Calculated properties

Formula  Symmetry  Case  Functional  Surface energy [J m⁻²]
As2Se2S  Pnma, orthorhombic  (001) surface plane  r2SCAN+rVV10  0.3